- NiAl3 in No. 12, uniaxially strained by -1% along [100]: HSE (remark: doubtful: it relaxed to a cell whose proportions differ from the given one's by over 8%) density of states N(E) averaged over approximately EF ± 0.2 eV 0.267 states/eV per atom, mean Fermi velocity ⟨vF⟩ 9.864 10⁵ m/s, E(ε) − E(0) 1.001 meV per atom, uniaxial stress σ (positive in tension) -2.263 GPa
- ordered Hf0.5Ti1.5Al in No. 164: HSE density of states N(E) averaged over approximately EF ± 0.2 eV 0.710 states/eV per atom
- ZrAuCl6 in No. 2, -2% equibiaxial strain in (010): vdW-DF3-opt2 density of states N(E) averaged over approximately EF ± 0.2 eV 0.575 states/eV per atom, E(ε) − E(0) 4.596 meV per atom, avg. in-plane stress (+ = tension) -1.504 GPa
- FeIrSi2 in No. 123: WC density of states N(E) averaged over approximately EF ± 0.2 eV 0.420 states/eV per atom, mean Fermi velocity ⟨vF⟩ 5.372 10⁵ m/s
- TaPd in No. 129: GGA-PBEsol density of states N(E) averaged over approximately EF ± 0.2 eV 0.550 states/eV per atom, mean Fermi velocity ⟨vF⟩ 4.489 10⁵ m/s
- BaIr in No. 194: LAK density of states N(E) averaged over approximately EF ± 0.2 eV 0.449 states/eV per atom, mean Fermi velocity ⟨vF⟩ 6.759 10⁵ m/s
- Ti4Cr in No. 87, -1.5% equibiaxial strain in (001): BLYP density of states N(E) averaged over approximately EF ± 0.2 eV 1.479 states/eV per atom, E(ε) − E(0) 4.636 meV per atom, avg. in-plane stress (+ = tension) -3.031 GPa
- ordered W0.25Mo0.75 in No. 71, using the TiMo3 cell parameters: HSE03 density of states N(E) averaged over approximately EF ± 0.2 eV 0.452 states/eV per atom, mean Fermi velocity ⟨vF⟩ 7.911 10⁵ m/s
- TiNbC in R3m: GGA-PBEsol density of states N(E) averaged over approximately EF ± 0.2 eV 0.731 states/eV per atom, mean Fermi velocity ⟨vF⟩ 3.333 10⁵ m/s, VRH shear modulus G 32.06 GPa, E_VRH 90.88 GPa, C11 328.4 GPa, C12 135.0 GPa
- Na2LiPb in No. 216: DFT-LDA density of states N(E) averaged over approximately EF ± 0.2 eV 0.501 states/eV per atom, mean Fermi velocity ⟨vF⟩ 5.564 10⁵ m/s, VRH shear modulus G 10.01 GPa, E_VRH 26.17 GPa, C11 27.84 GPa, C12 20.16 GPa
- SrCuGa in P4/nmm: HISS density of states N(E) averaged over approximately EF ± 0.2 eV 0.531 states/eV per atom
- MoB3 in No. 166, under biaxial strain of +2.4% in the (0001) plane, other dimensions fixed: HSE12s density of states N(E) averaged over approximately EF ± 0.2 eV 0.102 states/eV per atom, E(ε) − E(0) 23.58 meV per atom, avg. in-plane stress (+ = tension) 16.71 GPa
- ordered YTe0.5S0.5 in No. 166: MS0 density of states N(E) averaged over approximately EF ± 0.2 eV 0.320 states/eV per atom, mean Fermi velocity ⟨vF⟩ 3.774 10⁵ m/s
- Ni4AuIn3 in No. 123: HSE12s+SOC density of states N(E) averaged over approximately EF ± 0.2 eV 0.333 states/eV per atom
- InRh2Si in No. 123, using the MgRh2Si cell parameters: HSE12s density of states N(E) averaged over approximately EF ± 0.2 eV 0.304 states/eV per atom, mean Fermi velocity ⟨vF⟩ 5.857 10⁵ m/s
- TiAl2 in No. 11, using the NiAl2 cell parameters: HISS density of states N(E) averaged over approximately EF ± 0.2 eV 0.516 states/eV per atom
- Ge3Sn6C in R3m: r²SCAN density of states N(E) averaged over approximately EF ± 0.2 eV 0.130 states/eV per atom
- TiWPtAl3 in No. 38: GGA-PBEsol density of states N(E) averaged over approximately EF ± 0.2 eV 0.364 states/eV per atom, VRH shear modulus G 82.38 GPa, E_VRH 213.0 GPa, Poisson's ratio νH in the Hill approximation 0.293, longitudinal sound velocity vl (polycrystalline) 5.460 km s⁻¹, isotropic aggregate VS 2.956 km s⁻¹
- Ru3Ni2Al5 in No. 10: BEEF-vdW density of states N(E) averaged over approximately EF ± 0.2 eV 0.249 states/eV per atom
- Sn2SSeTe2 in No. 156, +1% equibiaxial strain in (0001): rVV10 (remark: doubtful: it relaxed to a cell whose proportions differ from the given one's by over 8%) density of states N(E) averaged over approximately EF ± 0.2 eV 0.427 states/eV per atom, E(ε) − E(0) 0.910 meV per atom, avg. in-plane stress (+ = tension) 0.556 GPa
- V3B2 in No. 127: r2SCAN+D3(BJ)+SOC density of states N(E) averaged over approximately EF ± 0.2 eV 0.326 states/eV per atom
- ScTiRuFe in No. 216, using the ScZrRuFe cell parameters: GGA-PBEsol density of states N(E) averaged over approximately EF ± 0.2 eV 0.892 states/eV per atom, mean Fermi velocity ⟨vF⟩ 3.442 10⁵ m/s, electron spin polarization in an energy window around EF -51.95 %, largest local magnetic moment (spin contribution) 0.641 μB
- TaW2Si6 in No. 21: HISS density of states N(E) averaged over approximately EF ± 0.2 eV 0.190 states/eV per atom
- BaCu2AlS4 in No. 121: r2SCAN+SOC density of states N(E) averaged over approximately EF ± 0.2 eV 0.487 states/eV per atom